Calculations on Cd5Se4S [I-4] with r2SCAN+rVV10 yield a D_calc of 5.46 g cm⁻³, a ΔE vs. competing phases of 2 meV atom⁻¹ and a cohesive energy of the solid of 2.79 eV/atom.

With DFT (r2SCAN), we obtain for Ta₃P [P4₂/n] a D_calc of 14.68 g cm⁻³, a ΔE vs. competing phases of -54 meV atom⁻¹, a cohesive energy of the solid of 7.48 eV/atom and a D(EF) of 0.50 per eV per atom. In the lab, it shows a density of 14.746 g/cm³ (X-ray).

Calculations on alpha-Na₂PtO₃ [C2/c] with DFT (r2SCAN) yield a D_calc of 7.16 g cm⁻³, a ΔE vs. competing phases of 6 meV atom⁻¹ and a cohesive energy of the solid of 4.06 eV/atom.

Calculations on Ba₂ScAs₂ [Ibam] with DFT-PBEsol yield a D_calc of 4.98 g cm⁻³, a ΔE vs. competing phases of 39 meV atom⁻¹ and a D(EF) of 0.75 per eV per atom.

With DFT (r2SCAN), we obtain for Ti₆RhGa₅ [Immm] a D_calc of 6.63 g cm⁻³, a ΔE vs. competing phases of 24 meV atom⁻¹, a cohesive energy of the solid of 4.54 eV/atom and a D(EF) of 0.58 per eV per atom.

With optB86b-vdW, we obtain for TaMoSe₄ [P6̄m2] a D_calc of 7.75 g cm⁻³, a ΔE vs. competing phases of 19 meV atom⁻¹ and a D(EF) of 0.47 per eV per atom.

Calculations on Ge2TeSe [R3m] with r2SCAN+rVV10 yield a D_calc of 5.84 g cm⁻³, a ΔE vs. competing phases of 53 meV atom⁻¹ and a cohesive energy of the solid of 3.43 eV/atom.

With r2SCAN+rVV10, we obtain for CaVOS₂ [C2/m] a D_calc of 3.55 g cm⁻³, a ΔE vs. competing phases of 67 meV atom⁻¹, a cohesive energy of the solid of 5.29 eV/atom and a D(EF) of 0.16 per eV per atom.